## ThU8O18 in P-1
r²SCAN+U results
net magnetization: 0.0 μB per atom

## cesium copper fluoride (Cs4Cu3F10) in C2
r²SCAN shifted to the HSE06 gap results
long-wavelength index of refraction: 1.52
electronic contribution to the dielectric constant: 2.32
refractive index at 589 nm: 1.54
birefringence in the long-wavelength limit: 0.027
birefringence at a wavelength of 589 nm: 0.036
Abbe number Vd: 48

## RuSmAsO in P4/nmm, 99Ru Mössbauer resonance
r2SCAN results
isomer shift (IS) at the Ru site relative to Ru metal: -0.48 mm/s
eQV_zz(Ru): 0.35 mm/s
main component Vzz of the EFG tensor at Ru: 4.51 ×10²¹ V/m²
EFG asymmetry (Ru): 0.00

## Pt5Cu intermetallic in C2/m
r2SCAN results
electronic density of states at the Fermi level N(EF): 1.13 per eV per atom

## half-Heusler PbNiTi in F-43m
r2SCAN results
energy separation between the two highest valence bands: 0.00 eV

## Pd6Cu2Al intermetallic in Fmmm
r2SCAN results
unscreened Drude plasma frequency ħω_p: 6.03 eV
lowest principal unscreened plasma frequency: 5.91 eV
negative of the ratio of the real to the imaginary part of the permittivity at 633 nm: 0.56
solar absorptance αs (opaque): 34 %
daylight transmission at 10 nm thickness: 29 %
spectral width of the hyperbolic regime: 0.00 eV

## SnSe in I4/m
r²SCAN+rVV10 results
energy separation between the two highest valence bands: 0.33 eV

## barium uranium zirconium oxide (BaUZrO6) in P-31c
r2SCAN results
average net Bader charge per Ba atom: 1.70 e
average net Bader charge per U atom: 2.96 e
average net Bader charge per Zr atom: 2.63 e
average net Bader charge per O atom: -1.21 e

## Zr2MnAl in P4/mmm
r2SCAN results
main component Vzz of the EFG tensor at Zr: 1.44 ×10²¹ V/m²
EFG asymmetry (Zr): 0.00
Zr quadrupolar coupling constant CQ (absolute value): 6.14 MHz
highest ν_NQR(Zr): 1.84 MHz
main component Vzz of the EFG tensor at Mn: -1.42 ×10²¹ V/m²
EFG asymmetry (Mn): 0.00

## Sr2Mg3Au2 intermetallic in C2/m
r2SCAN results
ε″ (interband, 3 eV): 4.6
ε″ (interband, 5 eV): 3.3

## Tl2AgYBr6 in P21/c
r²SCAN+rVV10 results
NN Y–Br separation: 2.78 angstrom
NN Ag–Br separation: 2.82 angstrom
NN Tl–Br separation: 3.28 angstrom

## protactinium ruthenium phosphide (Pa2Ru6P) in Fm-3m
r2SCAN results
unscreened Drude plasma frequency ħω_p: 4.92 eV
lowest-energy plasmon: 12.63 eV
solar absorptance αs (opaque): 43 %
daylight transmission at 10 nm thickness: 21 %
mean imaginary part of the interband dielectric function from 800 to 2500 nm: 37

## PaGeMoO6 in P-31c
r²SCAN+U results
calculated Eg^dir: 2.52 eV
calculated band gap including spin-orbit coupling: 2.39 eV

## EuCO3 in Pnma
r2SCAN results
B0: 66 GPa

## Cs2PbCl6 in Fm-3m
r²SCAN+SOC results
spin-orbit-induced spin splitting in the valence band: 0.00 meV
spin-splitting parameter α of the valence band: 0.00 eV Å
spin splitting of the conduction band: 0.00 meV
conduction-band spin-splitting coefficient α: 0.00 eV Å

## MnRhCuZn intermetallic in I-4m2
r2SCAN results
CIELAB lightness L*: 83
CIELAB a* (+ red, − green): 2
b*: 0.00
CIELAB chroma C*: 2